DFT results

Crystal & Space group & Method & Result \\
\hline
hexagonal Ti$_4$N$_3$S & P6$_3$/mmc, #194 & DFT-r2SCAN & avg. Bader charge (Ti) 1.72 e; avg. Bader charge (N) -1.85 e; avg. Bader charge (S) -1.33 e \\
tetragonal LaSnS & P4/nmm, #129 & r2SCAN+rVV10 & avg. Bader charge (La) 1.76 e; avg. Bader charge (Sn) -0.42 e; avg. Bader charge (S) -1.33 e \\
C9H12F9OP & R3c & r2SCAN+rVV10 & avg. Bader charge (C) 0.39 e; avg. Bader charge (H) 0.08 e; avg. Bader charge (P) 3.19 e; avg. Bader charge (O) -1.53 e; avg. Bader charge (F) -0.68 e \\
orthorhombic Rb$_2$Cd$_5$As$_4$ & Cmcm, #63 & r2SCAN+rVV10 & avg. Bader charge (Rb) 0.77 e; avg. Bader charge (Cd) 0.49 e; avg. Bader charge (As) -0.99 e \\